Simulation summary

[a learned potential, quasi-harmonic to first order, on a structure that the potential relaxed and DFT didn't] tetragonal Zn8Ag4Ca (space group I4/mmm): MLIP-predicted CLTE at room temperature, averaged over the three axes = 22.1 ppm/°C, Grüneisen γ (300 K, ML potential) = 2.18, MLIP-predicted isochoric thermal pressure coefficient at room temperature = 5.30 MPa/K, linear thermal expansion coefficient along the a axis at room temperature from a machine-learning potential = 20.3 ppm/°C, coefficient of thermal expansion in the b direction at room temperature calculated with a machine learning interatomic potential = 20.3 ppm/°C, α_c (300 K, MLIP) = 25.7 ppm/°C